We ran r2SCAN meta-GGA on Ca₁₆O₃₂RuSi₇ (space group P1) and found that its density is 3.47 g/cc, its formation energy ΔE_cp relative to the most competing phases is 43 meV/atom and its cohesive energy is 6.08 eV atom⁻¹.

We ran r2SCAN meta-GGA on AsPtSm (space group P6₃/mmc) and found that its B_0 is 120 GPa.

We ran DD-RSH-CAM with spin-orbit coupling on AgGeP₃Si (space group Cc) and found that its calculated DD-RSH-CAM minimum direct gap minus fundamental gap is 0.30 eV.

When AgGaSe₄Sn (space group I4̄) is calculated with r2SCAN+rVV10, the enthalpy of formation is -0.47 eV atom⁻¹.

We ran r2SCANh on Sr3MgZr4(AsO4)8 (space group Cm) (no spin) and found that its enthalpy of formation is -2.34 eV atom⁻¹.

We ran HSE06 hybrid DFT on Ca11Fe2N10 (space group Cm) and found that its calculated direct band gap is 1.60 eV.

When an iodine substitutional on zirconium (I(Zr)) in ordered Hf₀.₅Zr₀.₅O₂ (space group P1̄) is calculated with the study of a defect in HSE06 (with r2SCAN's lattice and size correction), the donor level below the CBM (HSE06) is 2.36 eV, the HSE06 defect acceptor level above the VBM is 3.07 eV and the deepest defect transition level measured from the nearer of the VBM and CBM (HSE06) is 2.36 eV.

When the (100) surface of Sr2IrSi (space group Pnma) is calculated with r2SCAN meta-GGA, the surface energy γ is 0.48 J/m2.